Computed values

We ran r²SCAN on Al3AuSr2 (Fmmm, no. 69) and found that its elastic constant C11 is 36.6 GPa, its elastic constant C12 is 34.0 GPa, its elastic constant C13 is 36.8 GPa, its elastic constant C22 is 107 GPa, its elastic constant C23 is 32.3 GPa and its elastic constant C33 is 106 GPa.

We ran r2SCAN+rVV10 on digallium pentatelluride (C2/m, no. 12) and found that its elastic constant C11 is 26.5 GPa, its elastic constant C12 is 10.5 GPa, its elastic constant C13 is 11.3 GPa, its elastic constant C22 is 72.6 GPa, its elastic constant C23 is 17.8 GPa and its elastic constant C33 is 33.3 GPa.